Relaxed structures from a DFT study of interstitial Li at the P core of the 30° Shockley partial in InP (F-43m)

They can include metastable forms and reference structures, such as a clean host or a free molecule. Learned potentials proposed many of the starting structures, and made any amorphous part.

The defect in the dipole's cell (In288LiP288, charge -1), relaxed in r2SCAN:
577
Lattice="22.3452 -20.4671 0.9988 21.172 20.4671 -0.9253 0 0 16.707" pbc="T T T"
P 13.023 9.808 -0.403
In 29.921 10.668 -0.352
In 27.56 7.227 -0.26
P 27.527 9.783 -0.262
In 15.451 10.642 -0.274
P 17.906 6.388 -0.227
P 25.154 6.375 -0.198
In 20.324 7.227 -0.193
P 20.296 9.784 -0.208
In 22.71 10.633 -0.205
P 15.475 13.201 -0.248
P 22.713 13.189 -0.165
In 17.9 14.047 -0.172
In 25.122 14.044 -0.206
In 25.226 3.819 -0.138
P 17.97 16.603 -0.077
P 25.151 16.598 -0.121
In 20.396 17.468 -0.057
In 15.761 0.435 0.016
In 22.944 0.412 0.02
P 13.388 -0.434 0.098
In 27.999 -2.984 0.233
In 13.49 -2.983 0.254
P 30.534 -7.234 0.393
In 11.146 -6.416 0.443
P 11.116 -3.874 0.405
P 32.977 -3.744 0.367
In 32.953 -6.324 0.484
P 8.742 -7.258 0.606
In 6.376 -2.99 0.748
In 35.417 -2.929 0.849
In 4.168 0.463 0.945
P 6.51 -0.449 1.036
P 42.958 -0.441 1.105
In 40.568 0.423 1.171
P 35.616 -0.397 1.28
P 4.45 3.004 1.255
In 6.916 3.8 1.358
In 35.93 3.886 1.518
P 6.949 6.369 1.45
P 35.975 6.437 1.553
In 9.379 7.208 1.631
P 33.525 3.126 1.686
In 31.153 7.294 1.696
P 31.136 9.84 1.718
In 11.804 10.676 1.668
P 11.909 2.962 1.753
P 14.262 6.396 1.772
P 28.771 6.387 1.822
P 16.666 9.793 1.825
In 26.319 10.627 1.834
In 14.318 3.838 1.856
In 28.832 3.827 1.885
P 21.533 6.373 1.902
In 16.685 7.235 1.853
In 23.944 7.221 1.89
P 23.911 9.777 1.881
In 19.086 10.638 1.879
P 19.102 13.196 1.919
P 26.309 13.18 1.872
In 21.518 14.05 1.932
P 31.264 -0.458 1.974
P 19.189 2.974 1.952
P 26.434 2.967 1.954
In 21.601 3.817 1.966
P 21.578 16.608 2.027
In 23.993 17.483 1.989
P 9.833 -0.472 2.086
P 16.921 -0.424 2.147
P 24.181 -0.448 2.104
In 19.326 0.422 2.113
In 26.579 0.412 2.067
In 12.17 0.441 2.167
P 19.535 -17.484 2.301
In 21.944 -16.625 2.26
P 22.014 -14.065 2.341
P 19.587 -7.24 2.345
In 21.999 -6.397 2.335
P 21.932 -3.842 2.253
In 17.077 -2.977 2.272
In 24.345 -3 2.266
In 33.506 0.659 2.329
In 17.206 -13.192 2.395
In 24.431 -13.216 2.355
P 24.453 -10.656 2.377
P 17.207 -10.638 2.415
In 19.615 -9.795 2.372
In 26.875 -9.817 2.429
P 26.863 -7.257 2.387
In 14.742 -6.383 2.419
P 14.677 -3.828 2.358
P 29.235 -3.844 2.354
In 31.654 -2.954 2.391
In 12.368 -9.775 2.535
P 12.335 -7.217 2.548
In 29.283 -6.401 2.462
In 9.901 -2.991 2.482
P 31.737 -10.683 2.571
P 34.168 -7.216 2.601
In 7.542 -6.442 2.716
In 36.603 -6.397 2.828
P 7.547 -3.902 2.796
P 36.66 -3.839 2.919
In 39.108 -3.009 3.017
P 3.014 -0.422 3.064
In 0.615 0.428 3.148
P 39.365 -0.461 3.237
In 7.727 0.42 3.18
In 36.977 0.371 3.349
P 8.104 2.955 3.493
P 37.103 2.955 3.568
In 34.776 7.282 3.649
P 10.588 6.312 3.747
In 10.577 3.722 3.778
In 32.384 3.987 3.801
P 32.35 6.516 3.787
In 13.006 7.213 3.84
P 13.012 9.788 3.777
In 29.934 10.651 3.825
In 27.563 7.234 3.913
P 27.53 9.788 3.913
In 15.437 10.637 3.903
P 15.46 13.201 3.929
P 15.541 2.971 3.976
P 30.041 2.965 3.959
In 17.962 3.817 4.028
In 25.223 3.818 4.034
P 17.898 6.375 3.953
P 25.158 6.374 3.976
In 20.317 7.22 3.986
P 20.292 9.778 3.969
In 22.706 10.629 3.973
P 22.713 13.186 4.013
In 17.886 14.042 4.009
In 25.122 14.042 3.975
In 30.125 0.385 4.102
P 22.821 2.965 4.06
P 17.946 16.6 4.112
P 25.163 16.601 4.064
In 20.369 17.466 4.122
P 27.737 -0.457 4.191
P 20.576 -0.44 4.186
In 15.675 0.42 4.225
In 22.972 0.412 4.178
P 23.148 -17.478 4.343
In 25.574 -16.622 4.348
P 18.311 -3.84 4.35
In 20.714 -2.992 4.331
P 13.252 -0.427 4.349
In 18.322 -16.632 4.397
P 25.643 -14.062 4.446
In 20.805 -13.214 4.433
P 23.215 -7.251 4.431
In 18.375 -6.394 4.431
P 25.57 -3.857 4.373
In 13.467 -2.978 4.446
In 27.987 -3 4.416
P 18.396 -14.068 4.469
In 28.071 -13.223 4.524
P 20.821 -10.654 4.458
P 28.101 -10.657 4.53
In 16.001 -9.794 4.509
In 23.236 -9.808 4.462
P 15.972 -7.243 4.487
In 25.635 -6.413 4.465
P 32.99 -3.731 4.541
P 13.598 -10.639 4.588
In 30.526 -9.798 4.638
P 30.537 -7.225 4.571
In 11.119 -6.35 4.643
P 11.052 -3.77 4.645
In 32.956 -6.314 4.66
P 8.744 -7.27 4.79
In 6.41 -3.042 4.925
In 35.456 -2.971 5.019
In 33.591 0.653 5.126
P 6.585 -0.487 5.211
In 4.2 0.432 5.186
P 42.887 -0.441 5.277
In 40.497 0.426 5.364
P 4.432 2.986 5.446
P 35.834 -0.473 5.481
In 6.866 3.845 5.549
P 6.931 6.399 5.634
In 35.955 3.894 5.67
P 35.982 6.442 5.722
In 9.371 7.207 5.804
In 11.8 10.674 5.843
P 11.842 2.883 5.941
P 33.568 3.103 5.859
P 14.235 6.356 5.949
In 31.147 7.291 5.897
P 31.136 9.831 5.905
In 14.276 3.788 6.035
In 28.82 3.827 6.026
P 28.764 6.385 5.995
In 16.662 7.212 6.027
P 16.652 9.774 5.998
In 26.317 10.615 6.012
P 19.202 2.972 6.126
P 26.425 2.964 6.126
In 21.612 3.817 6.142
P 21.535 6.372 6.078
In 23.946 7.217 6.064
P 23.908 9.771 6.057
In 19.074 10.622 6.055
P 19.092 13.18 6.092
P 26.302 13.167 6.054
In 21.507 14.038 6.107
P 31.469 -0.385 6.178
P 21.559 16.596 6.196
In 23.969 17.467 6.166
P 24.156 -0.454 6.287
P 16.986 -0.441 6.266
In 19.375 0.421 6.259
In 26.544 0.41 6.264
In 21.933 -16.621 6.435
P 21.929 -3.846 6.431
In 17.104 -2.993 6.433
In 24.341 -3.005 6.445
P 19.519 -17.482 6.477
P 22.009 -14.062 6.518
In 24.428 -13.211 6.533
In 19.616 -9.797 6.549
P 19.586 -7.242 6.523
In 21.998 -6.4 6.513
P 14.715 -3.863 6.497
P 29.261 -3.821 6.529
In 12.103 0.385 6.532
In 17.213 -13.191 6.567
P 24.454 -10.651 6.555
P 17.208 -10.638 6.592
In 26.879 -9.814 6.614
P 26.872 -7.25 6.568
In 14.762 -6.415 6.58
In 29.293 -6.384 6.639
In 31.682 -2.909 6.568
P 31.733 -10.684 6.746
In 12.382 -9.83 6.683
P 12.367 -7.285 6.664
P 34.163 -7.219 6.778
In 7.538 -6.474 6.901
In 9.931 -3.112 6.875
In 36.597 -6.403 7.017
P 7.537 -3.935 6.997
P 36.644 -3.846 7.126
In 39.082 -2.994 7.204
P 2.935 -0.437 7.223
In 0.56 0.434 7.297
In 7.681 0.451 7.309
P 39.301 -0.441 7.451
In 36.912 0.455 7.6
P 9.933 -0.647 7.734
P 8.093 2.964 7.651
P 37.099 3.011 7.758
In 34.77 7.264 7.827
P 10.582 6.318 7.921
In 10.573 3.735 7.968
In 32.368 3.897 7.951
P 32.358 6.448 7.957
In 13.002 7.211 8.016
P 13.009 9.786 7.951
In 29.919 10.631 8.008
P 15.563 2.97 8.141
P 30.001 2.994 8.126
P 17.901 6.383 8.126
In 27.558 7.214 8.094
P 20.288 9.777 8.146
P 27.521 9.768 8.092
In 15.437 10.627 8.079
In 22.702 10.623 8.149
P 15.464 13.188 8.105
In 30.177 0.447 8.208
P 22.825 2.963 8.24
In 17.976 3.83 8.196
In 25.229 3.815 8.214
P 25.152 6.369 8.155
In 20.32 7.222 8.16
P 22.699 13.177 8.19
In 17.888 14.038 8.182
In 25.108 14.025 8.154
P 25.123 16.576 8.239
P 27.783 -0.441 8.34
P 17.95 16.595 8.276
In 20.371 17.463 8.3
P 20.566 -0.44 8.372
In 15.859 0.432 8.365
In 22.962 0.409 8.366
P 23.129 -17.478 8.52
In 25.555 -16.622 8.532
P 18.311 -3.843 8.53
P 25.578 -3.849 8.55
In 20.713 -2.992 8.509
P 13.523 -0.492 8.457
In 18.332 -16.618 8.582
P 25.635 -14.064 8.625
In 20.806 -13.208 8.613
P 20.822 -10.649 8.637
In 23.237 -9.805 8.641
P 23.217 -7.247 8.609
In 18.373 -6.398 8.61
In 25.638 -6.408 8.643
In 13.554 -3.048 8.611
In 27.996 -2.986 8.586
P 18.396 -14.057 8.65
In 28.066 -13.235 8.725
P 28.097 -10.668 8.718
In 15.994 -9.805 8.688
P 15.969 -7.252 8.668
P 30.531 -7.232 8.749
P 32.975 -3.743 8.721
P 13.588 -10.653 8.771
In 30.522 -9.806 8.816
In 11.185 -6.58 8.805
In 32.951 -6.323 8.838
P 11.235 -4.067 8.797
P 8.748 -7.3 8.969
In 6.349 -3.045 9.089
In 35.416 -2.928 9.202
P 6.345 -0.486 9.214
In 4.024 0.446 9.368
P 42.912 -0.446 9.461
In 40.533 0.426 9.523
P 35.62 -0.395 9.633
P 4.403 2.98 9.632
In 6.863 3.776 9.75
P 6.936 6.344 9.826
In 35.929 3.886 9.873
P 35.972 6.437 9.911
P 9.965 -0.655 9.982
P 33.524 3.123 10.042
In 9.368 7.194 9.988
In 11.797 10.668 10.021
P 11.903 2.91 10.085
P 14.253 6.377 10.12
In 31.151 7.278 10.053
P 31.138 9.82 10.08
In 14.314 3.816 10.202
In 28.831 3.82 10.24
P 28.767 6.378 10.178
In 16.676 7.224 10.205
In 23.947 7.222 10.243
P 16.658 9.783 10.177
P 23.912 9.777 10.233
In 19.078 10.629 10.233
In 26.321 10.625 10.187
P 26.315 13.177 10.224
P 31.263 -0.458 10.33
P 19.203 2.975 10.3
P 26.432 2.963 10.309
In 21.612 3.822 10.316
P 21.537 6.376 10.254
P 19.09 13.186 10.272
In 21.506 14.039 10.288
In 26.578 0.409 10.423
P 21.552 16.594 10.379
In 23.963 17.461 10.351
P 17.006 -0.437 10.483
P 24.179 -0.448 10.462
In 12.248 0.386 10.467
In 19.387 0.426 10.461
In 21.931 -16.619 10.619
P 21.931 -3.841 10.61
In 17.121 -2.991 10.622
In 24.344 -3 10.621
P 19.522 -17.482 10.657
P 22.007 -14.061 10.698
In 24.425 -13.216 10.717
P 24.449 -10.657 10.736
In 19.612 -9.796 10.727
P 26.86 -7.262 10.748
P 19.585 -7.24 10.703
In 21.997 -6.397 10.69
P 14.738 -3.87 10.71
P 29.232 -3.845 10.709
In 31.652 -2.955 10.746
In 33.507 0.657 10.685
In 17.203 -13.194 10.75
P 17.204 -10.639 10.774
In 26.874 -9.824 10.798
In 14.769 -6.421 10.769
In 29.28 -6.402 10.818
In 9.984 -3.13 10.794
P 31.73 -10.695 10.923
In 12.391 -9.857 10.891
P 12.388 -7.321 10.902
P 34.163 -7.223 10.954
In 7.547 -6.439 11.065
P 7.573 -3.897 11.127
In 36.598 -6.401 11.182
In 7.728 0.252 11.191
P 36.654 -3.842 11.274
In 39.101 -3.011 11.375
P 2.905 -0.45 11.45
In 0.542 0.433 11.512
P 39.36 -0.462 11.602
In 36.973 0.372 11.709
P 8.168 2.835 11.827
P 37.097 2.957 11.927
In 34.778 7.274 12.019
In 10.63 3.716 12.132
P 10.597 6.304 12.091
P 32.351 6.512 12.147
P 13.012 9.787 12.127
In 32.384 3.985 12.158
In 13.014 7.213 12.191
In 29.928 10.657 12.179
P 15.562 2.977 12.317
P 30.04 2.964 12.316
P 17.907 6.382 12.302
P 25.158 6.375 12.33
In 20.324 7.226 12.337
In 27.563 7.233 12.267
P 20.297 9.782 12.321
P 27.529 9.786 12.268
In 15.438 10.637 12.256
In 22.711 10.633 12.325
P 15.458 13.201 12.282
In 25.129 14.051 12.325
P 22.822 2.967 12.415
In 17.977 3.826 12.373
In 25.223 3.819 12.389
P 22.719 13.189 12.363
In 17.885 14.041 12.364
P 25.183 16.603 12.4
P 27.734 -0.457 12.549
In 15.758 0.428 12.529
In 22.976 0.414 12.541
In 30.124 0.384 12.458
P 17.944 16.599 12.468
In 20.367 17.463 12.483
P 13.378 -0.451 12.599
P 20.581 -0.437 12.561
P 23.127 -17.478 12.703
In 25.556 -16.626 12.729
P 25.566 -3.853 12.73
P 18.317 -3.838 12.722
In 20.719 -2.989 12.693
In 18.316 -16.629 12.756
P 18.391 -14.066 12.828
P 25.636 -14.067 12.809
In 20.799 -13.211 12.792
P 20.815 -10.651 12.816
In 23.23 -9.805 12.818
P 23.21 -7.247 12.788
In 18.377 -6.392 12.794
In 25.631 -6.409 12.821
In 13.503 -3.005 12.771
In 27.984 -2.999 12.772
In 28.073 -13.257 12.908
P 28.103 -10.684 12.896
In 16.001 -9.795 12.874
P 15.975 -7.244 12.861
P 30.534 -7.232 12.924
P 11.129 -3.895 12.926
P 32.988 -3.734 12.895
P 13.601 -10.65 12.975
In 30.523 -9.807 12.992
In 11.152 -6.44 12.962
In 32.953 -6.318 13.013
P 8.744 -7.265 13.144
In 6.412 -2.953 13.23
In 35.454 -2.973 13.375
P 6.659 -0.445 13.408
In 4.285 0.383 13.459
In 33.592 0.651 13.484
P 42.877 -0.445 13.662
In 40.491 0.425 13.734
P 35.834 -0.475 13.841
P 4.439 2.953 13.798
Li 8.388 1.24 13.868
In 6.882 3.755 13.927
In 35.954 3.895 14.032
P 6.965 6.323 14.003
P 35.982 6.444 14.093
P 33.567 3.102 14.216
In 9.392 7.196 14.157
In 11.802 10.672 14.195
P 11.908 2.915 14.283
P 14.26 6.382 14.298
In 31.146 7.302 14.252
P 31.135 9.844 14.26
In 14.31 3.818 14.38
In 28.82 3.831 14.382
P 21.538 6.376 14.431
P 28.765 6.39 14.351
In 16.681 7.23 14.378
In 23.949 7.223 14.419
P 16.665 9.789 14.35
P 23.914 9.778 14.41
In 19.086 10.633 14.408
In 26.322 10.629 14.365
P 19.104 13.19 14.444
P 26.313 13.181 14.402
P 9.845 -0.572 14.467
P 31.469 -0.386 14.533
P 19.2 2.977 14.48
P 26.424 2.967 14.482
In 21.61 3.82 14.496
In 21.521 14.048 14.458
P 21.583 16.604 14.546
In 23.999 17.478 14.504
P 16.959 -0.426 14.641
In 19.355 0.425 14.627
In 26.541 0.413 14.623
P 24.153 -0.45 14.652
In 12.149 0.362 14.694
P 19.514 -17.483 14.833
In 21.926 -16.621 14.797
P 21.926 -3.841 14.796
In 17.092 -2.979 14.795
In 24.339 -3 14.803
P 22.005 -14.061 14.874
In 17.211 -13.188 14.929
In 24.422 -13.207 14.89
P 24.451 -10.649 14.908
In 19.614 -9.792 14.909
P 19.583 -7.237 14.887
P 26.871 -7.25 14.919
In 14.752 -6.391 14.943
In 21.995 -6.396 14.872
P 14.698 -3.837 14.874
P 29.261 -3.822 14.882
In 31.682 -2.911 14.922
P 17.206 -10.634 14.958
In 26.877 -9.813 14.964
In 29.293 -6.385 14.992
In 9.919 -3.028 15.023
P 31.735 -10.694 15.096
In 12.377 -9.803 15.061
P 12.355 -7.255 15.054
P 34.163 -7.22 15.13
In 7.536 -6.409 15.246
P 7.53 -3.872 15.321
In 36.598 -6.403 15.371
P 36.646 -3.846 15.481
P 3.013 -0.429 15.545
In 39.086 -2.995 15.562
In 0.625 0.428 15.647
P 39.305 -0.443 15.821
In 36.916 0.452 15.96
P 8.238 2.842 16.07
P 37.102 3.007 16.115
In 34.766 7.285 16.191
In 10.636 3.786 16.312
In 32.368 3.904 16.305
P 10.618 6.356 16.275
P 32.359 6.457 16.311
In 13.033 7.239 16.367
In 8.66 0.223 16.547
P 15.558 2.984 16.5
P 30.003 2.998 16.48
In 30.178 0.451 16.561
P 22.821 2.966 16.596
In 17.971 3.832 16.552
P 20.542 -0.435 16.741
P 27.786 -0.44 16.694
P 23.145 -17.479 16.868
In 18.333 -16.62 16.939
In 25.571 -16.622 16.875
P 18.292 -3.83 16.897
P 25.58 -3.846 16.903
In 20.699 -2.987 16.869
P 18.399 -14.06 17.006
P 25.642 -14.062 16.97
In 20.806 -13.208 16.97
P 20.824 -10.649 16.991
In 15.989 -9.786 17.049
In 23.237 -9.803 16.994
P 15.955 -7.231 17.035
P 23.22 -7.245 16.962
In 18.362 -6.386 16.97
In 25.639 -6.404 16.993
In 28.075 -13.239 17.063
P 28.103 -10.671 17.059
P 13.581 -10.626 17.146
In 30.527 -9.808 17.166
